Computed values

Compound  Symmetry  Case  Functional  Remark  Workfunction [eV]  experimental value
fcc Cu(001)  -  10.7 Å slab  DFT (PBEsol)  -  4.62  work function 4.59 eV (fcc, single crystal, (001) face)
Pt(001)  Fm-3m  9.9 Å slab  r2SCAN+SOC  -  5.67  Pt (Fm-3m): work function 5.65 eV (thermionic)
anti-NiAs-type NbN(10-10)  -  7.8 Å slab  r2SCAN+rVV10  -  3.82  NbN (phase not stated): work function 3.92 eV
LaPt2GeSi  -  (010) slab, ~11 Å slab cut parallel to the {100} planes of the tetragonal parent structure  r2SCAN+SOC  -  4.07  -
NbMoSe4  Cm  2D sheet, 2L  PBE+D3(BJ)  -  5.52  -
Pd2TeS3(001)  P21  18.6 Å slab  DFT (PBE)  doubtful: the cells may differ in a second way, such as a distortion that only some of them made, so their differences needn't come from the stated change  4.73  -
ZrCuSiP  P4/nmm  (100) surface, 7.1 Å film  DFT (LDA)  -  4.77  -
Janus PtSSe  P3m1  2D sheet, 3L  PBE+D3(BJ)  doubtful  5.61  -
AgCuIn4  I422  (100) surface, 13.5 Å film  DFT (r2SCAN)  -  4.12  -
ZrTiSe2Te2  -  I incorporated on the Se sublattice (I_Se) (next to 2 Ti and 1 Zr) in a sheet, 8.33% I doping  DFT (LDA)  -  5.21  -
ScNbC2(11-20)  R-3m  6.4 Å slab  DFT (PBE)  -  3.35  -
FeS  -  2D sheet  DFT (PBE)  -  4.81  -
Ta2O5  -  (010) slab, thickness of about 13 Å, with substitution of the outermost O by S  DFT (PBE)  -  4.32  -
WMoSi4  C2/m  (110) surface, 5.9 Å film  AM05  -  4.83  -
Ti6CN5(010)  C2/m  9.0 Å slab  DFT (r2SCAN)  -  3.00  -
HfVS4  P2/m  2D sheet, 1-layer-thick film  DFT (PBEsol)  -  5.92  -
Mo2AsP  Pmc21  (010) surface, 6.4 Å film  DFT (PBE)  -  3.43  -
Ni2Cu3  R-3m  (10-11) surface, 4.3 Å film  DFT (PBEsol)  -  4.85  -
Li3Mg2  -  (110) slab, approximately 9 Å thick  DFT (PBE)  -  3.24  -
CuSnO2  P4mm  2D sheet, 3L  DFT (LDA)  doubtful  4.87  -
ZrN(10-10)  P63/mmc  5.5 Å slab  revPBE  -  3.20  ZrN (Fm-3m): work function 3.9 eV
TiNbO4  Cmmm  (100) surface, 9.9 Å film  DFT (PBEsol)  -  4.80  -
RhGe  Pnma  (001) surface, 13.0 Å film  DFT (LDA)  -  4.63  -
AlB2-type MgB2(11-20)  -  9.1 Å slab  vdW-DF-cx  -  4.25  -